First-principles data

## PbNa3F6 in R3
DFT-HSE06 results
sizes of the largest moments within atomic spheres (Pb): 0.19 μB
sizes of the largest moments within atomic spheres (F): 0.12 μB